Formula & Symmetry & Case & Functional & Remark & Result \\
\hline
bare Mo(110) surface & - & band of the bend of CH bonded to two C and Ru (mixed with the C-C stretch of CH bonded to two C and Ru; the highest in wavenumber of 6 such; 2 modes per cell) at the reacting site after the step RuCp2 → Ru(C5H5)* + C5H5*, 1.1 nm² cell & r2SCAN+rVV10 & such values missed their lab check in r2SCAN+rVV10; the product may have lower forms & intensity-weighted centroid of the harmonic frequencies 1445 cm-1; harmonic wavenumber after deuteration (H → D) 1325 cm-1 \\
HZO & Pc & La replacing Hf (LaHf), net spin 3 μB at charge +2 and 2 μB at charge +1 & hybrid DFT (HSE06) & the same atoms are lower as another defect; the spin is unsure; from an extrapolated curve; such values missed their lab check & lattice relaxation energy in charge state +2, starting from the relaxed structure of charge state +1 0.99 eV; Huang–Rhys factor in charge state +2, starting from the geometry of charge state +1 29 \\
clean silicon (111) surface with a 2×2 array of adatoms & - & reaction P(SiH3)3(g) → P(SiH3)2* + SiH3* (dissociative adsorption; P(SiH3)2 goes to the Si adatom and SiH3 to the Si rest atom) at an adatom and the nearest rest atom (bare Si and bare Si), 1.54 nm² cell & RPBE//r2SCAN+rVV10 & r2SCAN+rVV10 missed its lab check on barriers; a spin crossing wasn't calculated; the surface has already gained unpaired spins & activation energy with respect to the adsorbed reactant -0.27 eV; E$_a$,overall (largest energy increase from any state to a later one) 0.26 eV \\
the gas-phase silylation MoOF4 + SiH2Cl2 → MoO(SiHCl2)F3 + HF & - & - & transition-state theory with Eckart tunneling on PBE0-D3(BJ)//ωB97X-D3(BJ) (ωB97X-V for some structures) & not checked against measurements & log10 of the high-pressure-limit rate constant (cm³ molecule⁻¹ s⁻¹) at 100 °C -39.1; log10 of the high-pressure-limit rate constant (cm³ molecule⁻¹ s⁻¹) at 200 °C -33.9; log10 of the high-pressure-limit rate constant (cm³ molecule⁻¹ s⁻¹) at 300 °C -30.4; log10 of the high-pressure-limit rate constant (cm³ molecule⁻¹ s⁻¹) at 400 °C -27.9 \\